Ga₄TiSr (P6/mmm) was studied in GGA-PBEsol (remark: doubtful), where its a-axis lattice constant equals 4.168 Å.

In the lab, LaFeO3 (orthorhombic perovskite, Pbnm, Pnma) at ambient pressure shows a density of 6.705 g/cm³ (powder, XRD Rietveld refinement). Within GGA-PBEsol, LaFeO3 (R-3c) (at 3 GPa) is found to have an a-axis lattice constant of 5.409 Å, a c of 13.02 Å, a calculated density of 7.332 g/cc, a mean nearest-neighbor separation of 2.024 Å and a mean bond length between the Fe site and its 6 nearest neighbours of 1.919 Å.

Within GGA-PBEsol, Al₂B₂N₃Sb (Amm2) (P = 6 GPa) is found to have an a-axis lattice constant of 2.889 Å, a b of 7.508 Å, a c of 9.724 Å, a calculated density of 3.768 g/cc, a mean nearest-neighbor separation of 1.642 Å and a minimum distance from B to its nearest neighbors of 1.430 Å.

HfNi12Ga3 (P4/mmm) (-1% biaxial strain in the (001) plane) was studied in LDA, where its a-axis lattice constant equals 3.517 Å, its c equals 14.12 Å, its calculated density equals 10.38 g/cc, its mean nearest-neighbor separation equals 2.462 Å, its minimum distance from Ni to its nearest neighbors equals 2.453 Å and its maximum first-shell bond length around nickel equals 2.574 Å.

Within r2SCAN+D3(BJ), Mg₃H₄O₅ (P-3m1) (ε_[1-100] = -1%, uniaxial) is found to have an a-axis lattice constant of 3.042 Å, a c of 11.84 Å, a calculated density of 2.729 g/cc, a mean nearest-neighbor separation of 1.329 Å, a minimum distance from Mg to its nearest neighbors of 2.047 Å and a maximum first-shell bond length around magnesium of 2.141 Å.

Ti₂HfSi₂ (I4/mmm) ((110) in-plane biaxial strain of +2.4%) was studied in GGA-PBE, where its a-axis lattice constant equals 3.806 Å, its c equals 11.78 Å, its calculated density equals 6.437 g/cc, its mean nearest-neighbor separation equals 2.551 Å, its minimum distance from Ti to its nearest neighbors equals 2.605 Å and its maximum first-shell bond length around titanium equals 2.746 Å.

In the lab, SiC (F-43m) shows a = 4.36 Å (β (cubic)) and a density of 3.22 g/cm³ (3C, 300 K). Within GGA-PBE, 3C-SiC is found to have an a-axis lattice constant of 4.378 Å, a calculated density of 3.175 g/cc and a mean nearest-neighbor separation of 1.896 Å.

Zn3CSe (P3m1) was studied in GGA-PBEsol, where its a-axis lattice constant equals 3.633 Å, its c equals 6.421 Å, its calculated density equals 6.498 g/cc and its mean nearest-neighbor separation equals 2.222 Å.